First-principles data

According to r2SCAN+rVV10, C30H22N2 (space group P-1) has a C 2p orbital occupancy per atom of 2.8, a C 2p-band center vs. VBM (occupied states) of -5.67 eV, a H 1s orbital occupancy per atom of 0.7, a H 1s-band center vs. VBM (occupied states) of -6.90 eV, a N 2p orbital occupancy per atom of 3.0 and a N 2p-band center vs. VBM (occupied states) of -6.27 eV.